Simulation summary

Task: estimate the DFT-PBEsol result for IrRhCo₂ (I4̄m2, tetragonal).
Answer: longitudinal sound velocity vl (polycrystalline) 5.888 km/s, transverse elastic wave velocity in the polycrystal 3.386 km/s and Debye temperature from elastic constants 488.6 K

Task: estimate the SevenNet-0+D3(BJ) (machine-learned potential) result for CaSn₂O₃ (Pnma, orthorhombic) (remark: without LO-TO splitting).
Answer: maximum zone-center phonon frequency (no LO-TO splitting) 502 1/cm

Task: estimate the r2SCAN+rVV10 result for CaFePC (P4/nmm, tetragonal).
Answer: atomic volume 14 Å^3/atom

Task: estimate the rMS-RPBEl result for the Sn_{Zn} defect in LaAgZn₂ (Fm3̄m, cubic) (substitution level 1/16).
Answer: average DOS within approximately ±0.4 eV of the Fermi level 0.427 states/eV per atom